ωB97M-V//ωB97X-D3(BJ) gives gaseous LaPhCl2 (name: dichloro(phenyl)lanthanum) a lanthanum 5d content of the orbital containing the added electron in the rearranged negative ion of 43 %, a lanthanum 6s content of the orbital containing the added electron in the rearranged negative ion of 41 %, a portion of the attached electron's MO in the rearranged anion not spanned by the occupied free-atom shells of 14 % and an excess-electron orbital RMS radius, rearranged anion of 2.4 Å.